Calculated properties

r2SCAN+D3(BJ) gives Rb$_{2}$RuO$_{2}$Cl$_{4}$ (I4/mmm) a hole mass (harmonic mean over directions) of 2.886 m_e. SG4 gives BeHgS5Zn3 (R3m) a hole mass (harmonic mean over directions) of 0.526 m_e. PBEsol predicts that Mg$_{3}$SeO$_{2}$ (Cmc2$_{1}$) has a hole mass (harmonic mean over directions) of 1.712 m_e, a shear modulus (Hill average) of 34.78 GPa, a Young's modulus (Hill average) of 92.51 GPa, a highest zone-centre vibration of the computed cell of 543.5 cm⁻¹, a Poisson's ratio (Hill average) of 0.330 and a longitudinal speed of sound in a polycrystal of 6.396 km/s. AM05 predicts that half-Heusler TiIrSb has a hole mass (harmonic mean over directions) of 0.581 m_e, a shear modulus (Hill average) of 69.28 GPa, a Young's modulus (Hill average) of 183.4 GPa, an elastic constant C11 of 255.7 GPa and an elastic constant C12 of 132.8 GPa. LDA predicts that TiSiC$_{2}$ (P6$_{3}$mc) has a hole mass (harmonic mean over directions) of 0.612 m_e. GFN1-xTB (tight binding) gives InB3N4 (P-43m) a hole mass (harmonic mean over directions) of 1.077 m_e, a shear modulus (Hill average) of 123.6 GPa, a Young's modulus (Hill average) of 318.2 GPa, an elastic constant C11 of 382.2 GPa and an elastic constant C12 of 182.7 GPa. r²SCAN predicts that La2MoWN6 (Pm) has a hole mass (harmonic mean over directions) of 0.864 m_e and a highest zone-centre vibration of the computed cell of 946.5 cm⁻¹. mBEEF gives KRbH2F4 (I422) (remark: doubtful) a hole mass (harmonic mean over directions) of 5.481 m_e. r²SCAN predicts that NaYLuF$_{7}$ (Amm2) (remark: doubtful) has a hole mass (harmonic mean over directions) of 3.662 m_e. r²SCAN predicts that Na$_{2}$LiSe$_{3}$ (Cm) has a hole mass (harmonic mean over directions) of 1.171 m_e. MGGAC gives H$_{2}$ScBr$_{5}$ (P1) (remark: doubtful) a hole mass (harmonic mean over directions) of 2.404 m_e. optB88-vdW gives MgAl$_{4}$As$_{4}$Se (R3m) a hole mass (harmonic mean over directions) of 0.319 m_e. rev-vdW-DF2 predicts that SrLi$_{2}$S$_{2}$ (P$\bar{3}$m1) has a hole mass (harmonic mean over directions) of 0.645 m_e, a shear modulus (Hill average) of 32.94 GPa, a Young's modulus (Hill average) of 79.53 GPa, an elastic constant C11 of 83.87 GPa and an elastic constant C12 of 20.51 GPa. r2SCAN+D3(BJ) predicts that BiSbTe$_{3}$ (Cm) has a hole mass (harmonic mean over directions) of 0.170 m_e, a highest zone-centre vibration of the computed cell of 162.5 cm⁻¹ and an energy of mixing from Bi2Te3 and Sb2Te3 in the R3m structure of 0.878 meV/atom. In the lab, BiSbTe3 (R-3m) shows a hole mass of 0.14 m_e (single crystal, cyclotron mass, field normal to sample surface, p-type metallic sample, Shubnikov-de Haas oscillations). LDA gives CaSnTe2 (P4/mmm) a hole mass (harmonic mean over directions) of 0.055 m_e. PBEsol predicts that AgCu$_{2}$VSe$_{4}$ (P$\bar{4}$2m) has a hole mass (harmonic mean over directions) of 0.576 m_e, a shear modulus (Hill average) of 17.61 GPa, a Young's modulus (Hill average) of 45.20 GPa, an elastic constant C11 of 72.33 GPa and an elastic constant C12 of 18.48 GPa. PBEsol gives MgGa2SnAs4 (I-42m) a hole mass (harmonic mean over directions) of 0.072 m_e, a shear modulus (Hill average) of 29.14 GPa, a Young's modulus (Hill average) of 75.08 GPa, an elastic constant C11 of 83.20 GPa, an elastic constant C12 of 46.11 GPa and an elastic constant C13 of 45.83 GPa. SCAN+rVV10 gives MgPb2S3 (Immm) (remark: doubtful) a hole mass (harmonic mean over directions) of 0.269 m_e. v2-sregTM predicts that HfZr$_{3}$I$_{8}$ (R3m) has a hole mass (harmonic mean over directions) of 0.551 m_e. r²SCAN predicts that GaBP$_{2}$ (P3m1) has a hole mass (harmonic mean over directions) of 0.319 m_e. PBEsol gives K2C4N4IBr (C2/m) (remark: doubtful) a hole mass (harmonic mean over directions) of 1.741 m_e. r2SCAN+D3(BJ) gives HfSnPtS$_{6}$ (P3m1) a hole mass (harmonic mean over directions) of 1.380 m_e. PBEsol gives MgZrIrIn (F$\bar{4}$3m) a hole mass (harmonic mean over directions) of 0.560 m_e, a shear modulus (Hill average) of 52.52 GPa, a Young's modulus (Hill average) of 140.2 GPa, an elastic constant C11 of 168.7 GPa and an elastic constant C12 of 128.1 GPa. r2SCAN+D3(BJ) gives Al$_{2}$SeS (R3m) a hole mass (harmonic mean over directions) of 0.601 m_e. TASK predicts that BeCdSn$_{2}$P$_{4}$ (I$\bar{4}$) has a hole mass (harmonic mean over directions) of 0.240 m_e. LDA gives KNaZn$_{2}$Sb$_{2}$ (P$\bar{3}$m1) (remark: doubtful: it relaxed to a cell whose proportions differ from the given one's by over 8%) a hole mass (harmonic mean over directions) of 0.124 m_e. GFN1-xTB (tight binding) gives Ag$_{2}$HgCl$_{2}$Br$_{2}$ (C2) (remark: doubtful: it relaxed to a cell whose proportions differ from the given one's by over 8%) a hole mass (harmonic mean over directions) of 3.052 m_e, a shear modulus (Hill average) of 3.85 GPa, a Young's modulus (Hill average) of 10.03 GPa, a Poisson's ratio (Hill average) of 0.300 and a longitudinal speed of sound in a polycrystal of 1.687 km/s. vdW-DF-cx gives K$_{4}$TeSe (P4/mmm) (remark: doubtful) a hole mass (harmonic mean over directions) of 2.362 m_e. r2SCAN+D3(BJ)-ATM predicts that Sc$_{5}$AlN$_{6}$ (Cmmm) has a hole mass (harmonic mean over directions) of 0.347 m_e. PBEsol gives Rb$_{4}$HCl$_{2}$Br (P2/m) (remark: doubtful) a hole mass (harmonic mean over directions) of 4.331 m_e. r²SCAN predicts that Ac$_{2}$Lu$_{2}$Te$_{3}$S$_{3}$ (Cm) has a hole mass (harmonic mean over directions) of 0.517 m_e and an energy of mixing from AcLuS3 and AcLuTe3 in the Cmcm structure of 46.43 meV/atom. r2SCAN+D3(BJ) gives XeBr$_{2}$ (xenon(II) bromide) (I4/mmm) (remark: doubtful) a hole mass (harmonic mean over directions) of 3.462 m_e.